HfSn3S3Se5 (space group P3m1), +0.5% uniaxial strain along [11-20] by rVV10 => strain energy per atom 0.184 meV per atom, applied uniaxial stress (σ > 0 for tension) 0.460 GPa
MgGaAlSeS2Te (space group P1), +1.6% biaxial strain in the (001) plane by DFT (PBEsol) => strain energy per atom 1.510 meV per atom, mean biaxial stress (tension positive) 0.597 GPa
SnTi2 (space group I4/mmm), +1.2% shear deformation between [001] and [100] by PET-OMAD-S (machine-learned potential) => strain energy per atom 0.736 meV per atom, τ 1.086 GPa
Ba4PI4Br (space group C2/m), +0.8% biaxial strain in the (100) plane by r2SCAN meta-GGA => strain energy per atom 0.707 meV per atom, mean biaxial stress (tension positive) 0.301 GPa
B1 GaN, -3% equibiaxial strain in (111), other strain components zero by DFT-LDA => strain energy per atom 39.67 meV per atom, mean biaxial stress (tension positive) -24.23 GPa
ordered Sn0.5Ge2.5N4 (space group F-43m), biaxial ε_∥ = -0.8%, (001) plane by PET-MAD-S 1.6 (machine-learned potential) => strain energy per atom 1.448 meV per atom, mean biaxial stress (tension positive) -2.782 GPa
HfTe6Ti2 (space group P-31m), biaxial ε_∥ = -2%, (0001) plane by rVV10 (remark: doubtful) => strain energy per atom 6.263 meV per atom
ordered Sn0.75Ge0.25O2 (space group P-4m2), biaxial ε_∥ = +2%, (110) plane by r²SCAN+D3(BJ)-ATM => strain energy per atom 6.542 meV per atom, mean biaxial stress (tension positive) 4.081 GPa
ZrNiCuAl (space group F-43m), +0.75% biaxial strain in the (001) plane by MACE-MPA-0 (machine-learned potential) => strain energy per atom 0.816 meV per atom, mean biaxial stress (tension positive) 1.187 GPa
HfNiPtZn (space group F-43m), biaxial ε_∥ = +1%, (111) plane by PET-OMat-S (machine-learned potential) => strain energy per atom 1.867 meV per atom, mean biaxial stress (tension positive) 2.047 GPa
Cu2S3Si (space group Imm2), -2.25% equibiaxial strain in (010), other strain components zero by DFT-LDA => strain energy per atom 13.70 meV per atom, mean biaxial stress (tension positive) -5.864 GPa
hexagonal perovskite Ba5O15Ta4, -1.6% strain applied along the [1-100] axis by DFT (PBEsol) => strain energy per atom 2.370 meV per atom, applied uniaxial stress (σ > 0 for tension) -3.385 GPa
MgZnO2 (space group Cmmm), +1% biaxial strain in the (001) plane, other dimensions held by WC => strain energy per atom 1.859 meV per atom, mean biaxial stress (tension positive) 2.314 GPa
HfInTiZn (space group P4mm), biaxial ε_∥ = +1.2%, (001) plane by PET-OMAD-S (machine-learned potential) => strain energy per atom 1.706 meV per atom, mean biaxial stress (tension positive) 1.216 GPa
Al2CO (space group R-3m), +2.25% biaxial strain in the (10-10) plane by PET-OMat-S (machine-learned potential) => strain energy per atom 11.83 meV per atom, mean biaxial stress (tension positive) 7.846 GPa
HfS2Se2Zr (space group Cm), +3% strain applied along the [010] axis by rev-vdW-DF2 => strain energy per atom 7.285 meV per atom, applied uniaxial stress (σ > 0 for tension) 3.294 GPa